Calculated properties

Q: What does PBEsol + Boltzmann transport with a constant relaxation time give for tetragonal SnP (r2SCAN-optimized geometry) (remark: the same calculation in r2SCAN missed its lab check on Hall coefficients for a constant mean free path; so anisotropic that a polycrystal's value can lie far from the mean)?
A: The ordinary Hall effect (OHE) coefficient in a weak a-axis magnetic field at 295 K (negative for electrons) is -3.38 ×10⁻¹⁰ m³/C, the low-field ordinary Hall coefficient R$_H$ at 295 K for B ∥ c is -2.13 ×10⁻¹⁰ m³/C and the directional mean of the ordinary Hall coefficient for ω$_{cτ}$ ≪ 1 at 295 K (R$_H$ < 0 for electrons) is -2.96 ×10⁻¹⁰ m³/C.

Q: What does RPBE//rev-vdW-DF2 give for the reaction NH3* → NH2* + H* on Si-terminated NbSi2(10-12)?
A: The activation barrier relative to the adsorbed reactant is 1.16 eV and the TS energy vs. gas-phase reactant is 0.70 eV.

Task: estimate the DFT-PBEsol result for P42/nmc tetragonal HfO$_2$ containing 12.5% titanium on the metal sites (Hf$_{28}$Ti$_4$O$_{64}$ SQS supercell, one configuration, matched to the polar phase's (001) plane at +2% biaxial strain, own lowest-energy orientation) (remark: not checked against measurements; the tetragonal cell is distorted, and is tetragonal only on average).
Answer: shortest cell edge in the pseudocubic setting 5.007 Å, pseudocubic lattice parameter b$_{pc}$, with a$_{pc}$ ≤ b$_{pc}$ ≤ c$_{pc}$ 5.077 Å and largest of the three pseudocubic cell lengths 5.312 Å

Q: What does ωB97M-V//ωB97X-D3(BJ) give for dissociative electron attachment to gas-phase TeO(OH) producing TeO⁻ and OH (remark: not checked against measurements)?
A: The thermodynamic threshold energy at 0 K is 0.99 eV.

Q: What does HISS give for P on Si's site with added H near the interface of SiO2 on Si(001) (3.7 Å into the Si from interface 1) (remark: one site in one model; shallow levels aren't counted; its depth differs with its charge)?
A: The thermodynamically stable charge state with the Fermi level at the Si valence band maximum is 2 e and the stable charge state at the Si CBM is 0.00 e.

Task: estimate the transition-state theory on rev-vdW-DF2//r2SCAN+rVV10 result for the reaction RuO4 → RuO3* + O* at a full inhibitor layer of 2,2,6,6-tetramethyl-3,5-heptanedione (enol) (bound by Hthd → C11H19O2* + ½ H2; 1.9 per nm²) on clean ruthenium (0001) surface (supercell area 1.57 nm², p$_{gas}$ = 10 Pa) (remark: not checked against measurements; from a constrained structure, not a true saddle; the inhibitors move aside, over an unknown barrier; the top may be a constrained point on the way into the layer; with estimated vibrations).
Answer: log10 of the reaction probability per impingement at T = 250 °C -0.1

Q: What does LAK give for Os$_4$Al$_{13}$ [C2/m] (structure optimized with r2SCAN, axes chosen so that a > c > b)?
A: The ρ×λ figure of merit (constant mean free path, from the isotropic average of the conductivity tensor) is 25.0 ×10⁻¹⁶ Ω m².

Q: What does PBEsol ΔSCF on HSE06 geometries give for a Ga atom (bonded to 3 O at 1.91 to 2.00 Å and 1 In at 2.96 Å; 1.6 Å from the defect's centre; 6.6 Å into the amorphous InGaZnO4 from the interface) at an O vacancy (charge 0; 6.5 Å into the amorphous InGaZnO4 from the interface) in a stack of amorphous InGaZnO$_4$ with an amorphous HfO$_2$ overlayer (remark: atoms' shifts narrowly missed their lab check; one small model of the interface)?
A: The ΔE$_B$(Ga 2p) referenced to the average line position inside the a-InGaZnO$_4$ layer without the defect is -0.12 eV, the Ga 2p initial-state shift with respect to the average binding energy in the interior of the amorphous InGaZnO$_4$ without the defect is 0.50 eV and the core-hole relaxation contribution to the Ga 2p chemical shift vs. the defect-free a-InGaZnO$_4$ interior average is -0.62 eV.

Q: What does RPBE//r2SCAN+rVV10 give for the etch step (*N)3Si(NH2) + HF(g) + H2O(g) → (*N)2SiF(NH2) + *NH + H2O(g) (HF breaking the Si-N back bond, with H2O as the proton's relay) on a-Si$_3$N$_4$ surface at coverages of 4.3 nm⁻² for NH$_2$ and 4.3 nm⁻² for NH (Si center with Si-N distances of 1.72, 1.75, 1.77 and 1.77 Å before reaction, 1.77 Å bond cleaved, 1.16 nm² simulation cell) (remark: not checked against measurements; its edge-sharing tetrahedra may be unusually reactive; one patch of a glass that a learned potential made; one site of one small amorphous model; the surface is metastable, as it has a lower form)?
A: The ΔE$_{rxn}$ with reactants and products at infinite separation is -0.61 eV, the final-state energy relative to the separated reactants (products still adsorbed) is -0.67 eV and the desorption energy E$_{des}$ of the volatile product is 0.05 eV.

Task: estimate the DFT (r2SCAN) result for the asymmetric 74° grain boundary (-2 -8 5)/(6 -2 9) in L10 TiAl (remark: a lower structure may exist; without spin, though a magnetic state lies lower).
Answer: areal excess volume 0.13 Å, closest Al-Al approach 2.54 Å, shortest Al–Ti interatomic distance 2.56 Å and closest Ti-Ti approach 2.64 Å

Task: estimate the harmonic transition-state theory on r2SCAN+rVV10//rev-vdW-DF2 result for the dissociation of adsorbed Al(CH$_3$)$_2$BrCl into adsorbed Al(CH$_3$)BrCl and CH$_3$ on the Al-terminated Al$_3$Ta(110) surface (remark: the same calculation in rev-vdW-DF2 missed its lab check on barriers; only an estimate, as no saddle converged).
Answer: log10 of the rate constant of the forward reaction in s⁻¹ at 200 °C 1.3, log10 of the rate constant of the forward reaction in s⁻¹ at 300 °C 3.1, log10 of the rate constant of the forward reaction in s⁻¹ at 400 °C 4.4 and log10 of the reverse rate constant in s⁻¹ at 300 °C, per site at unit coverages -1.6

Q: What does LC-ωPBE-D3(BJ)/SMD//B3LYP-D4 give for the Sn(OH)$_3$-NHSn(OH)$_3$ + HF$_2$⁻ reaction in water (Sn–N cleavage, cluster model of an oxidized Sn nitride surface) (microsolvated by 3 extra waters, 1 mol/L etchant, metal binds the entering ligand first) (remark: this method missed its lab check; the metal has fewer neighbors than in many solids, so may react far more easily than its film; the metal may hold too few waters; ωB97M-V's barriers on metals are below measured ones; forms with a further bridge, which can be much lower, were left out)?
A: The Gibbs free energy of activation ΔG‡ at 25 °C for the greatest climb from the reactants or any previously reached minimum is 60.6 kJ/mol and the common logarithm of the transition-state theory (TST) rate per bond per second in 1 molar etchant at 25 °C is 2.2.